First-principles data

* monoclinic ZrO2, Sr_Zr-Si_Zr complex, charge -2, C1 symmetry, local vibrational mode: the highest of 3, mainly a stretch of O-Si: RPBE at r²SCAN's lattice (remark: its lab check passed, but had no case like this; the structure may be metastable in r2SCAN) harmonic wavenumber 965 cm-1
* P21/c Hf0.5Zr0.5O2 with 6.25% of the cations replaced by Lu, charge-balanced by O vacancies at 1.56% site concentration, coherent with the (001) plane of the polar phase at 0% biaxial strain, in its own most stable orientation, one SQS supercell (Hf15Zr15Lu2O63): HSE06 on r²SCAN+rVV10 geometries (remark: not checked against measurements) energy relative to the polar Pca21 film -46.8 meV per formula unit